Calculated properties

formula  case  functional  remark  molecular adsorption energy (negative if bound) [eV]
clean (111) facet of Cu  (cyclopentadienyl)tris(dimethylamido)hafnium adsorbed on a full inhibitor layer of isopropanol (bound by iPrOH → C3H7O* + ½ H2; 3.4 per nm²), simulation cell cross-section 1.48 nm²  optB88-vdW//r2SCAN+rVV10  not checked against measurements  -0.87
amorphous HfO2 with 6.7 OH/nm²  octylphosphonic acid adsorbed, simulation cell cross-section 2.39 nm²  optB88-vdW//r2SCAN+rVV10  not checked against measurements; one patch of a glass that a learned potential made  -2.37
clean TiN(100)  bis(ethylcyclopentadienyl)ruthenium adsorbed on a full inhibitor layer of butylsilane (bound by SiH3(nBu) → SiC4H11* + ½ H2; 5.6 per nm²), less one molecule per cell,, simulation cell cross-section 1.78 nm²  rev-vdW-DF2//r2SCAN+rVV10  not checked against measurements  -0.56
methylated amorphous SiO2 with 2.8 Si-CH3/nm² and 1.4 OH/nm² (model of SiOCH)  bis(N,N'-diisopropylacetamidinato)manganese adsorbed, simulation cell cross-section 1.45 nm²  HSE06-D3(BJ)//r2SCAN+rVV10  not checked against measurements; one patch of a glass that a learned potential made; the slab may have a lower form  -1.23
clean (110) facet of W  H2 adsorbed on a full inhibitor layer of butyl(dimethylamino)dimethylsilane (bound by SiMe2(nBu)(NMe2) → SiC8H20N* + ½ H2; 2.0 per nm²), simulation cell cross-section 1.48 nm²  r2SCAN+rVV10  this method missed its lab check on layers' densities and losses  -0.06
clean (0001) facet of Ru  bis(hexafluoroacetylacetonato)copper adsorbed on a full inhibitor layer of aniline (bound by aniline → C6H6N* + ½ H2; 1.9 per nm²), simulation cell cross-section 1.57 nm²  r2SCAN+rVV10  not checked against measurements  -2.24
bare Mo(110)  (cyclopentadienyl)indium adsorbed on a full inhibitor layer of aniline (bound by aniline → C6H6N* + ½ H2; 2.6 per nm²), less one molecule per cell,, 1.54 nm² cell  r2SCAN+rVV10  not checked against measurements  -1.90
silicon (100)-(2×1) surface in which every dimer carries one OH group and one hydrogen atom (OH always on the same side of the row)  RuO4 adsorbed, simulation cell cross-section 1.18 nm²  rev-vdW-DF2//r2SCAN+rVV10  not checked against measurements; a lower, reacted state exists; an electron probably moves on adsorption  -0.69
amorphous Al2O3 with 7.2 OH/nm²  bis(2,4-dimethylpentadienyl)ruthenium adsorbed, simulation cell cross-section 2.22 nm²  optB88-vdW//r2SCAN+rVV10  not checked against measurements; one patch of a glass that a learned potential made; the slab has a lower form  -1.32
Si-H/NH-terminated β-Si3N4(0001) (6.0 and 6.0 nm⁻², respectively)  tetrakis(dimethylamido)hafnium adsorbed, simulation cell cross-section 1.50 nm²  ωB97M-V//r2SCAN+rVV10  not checked against measurements  -1.02
Mo(cht)(CO)3-dosed a-Ta2O5, 4.7 OH/nm², i.e. Mo(cht)(CO)3 → Mo(cht)(CO)2* + CO  H2 adsorbed, simulation cell cross-section 1.27 nm²  rev-vdW-DF2//r2SCAN+rVV10  not checked against measurements; one patch of a glass that a learned potential made; the slab has a lower form  -0.10